Computed values

WC run on Cr4AlS8 (chromium aluminum sulfide) in No. 216 finished: magnetic moment = 0.06 μB per atom
r2SCAN meta-GGA run on CoS2O5 in No. 15 finished: magnetic moment = 0.00 μB per atom
DFT-LDA run on CrMoN2 (chromium molybdenum nitride) in No. 166 (remark: not the ground state) finished: magnetic moment = 0.63 μB per atom
DFT (PBE) run on intermetallic Ru5Pt3Ag2 in No. 65, +1.5% uniaxial strain along [100] finished: magnetic moment = 0.13 μB per atom